Calculated properties

Compound	Symmetry	Case	Functional	Cubic forces at classical thermal displacements percent of harmonic	Four phonon percent of heat carrying phonons scattering	Tunnelling percent of conductivity
GaDy3O6	Cmc21	at 300 K	r2SCAN meta-GGA	16	5	6
BaGa2B2O7	Cmcm	at 600 K	r2SCAN meta-GGA	21	22	22
Pb2Sb2O7	Ima2	at 300 K	r2SCAN meta-GGA	14	15	31
ordered CdSn0.5Si0.5As2	I-4	at 300 K	r2SCAN+rVV10	18	15	1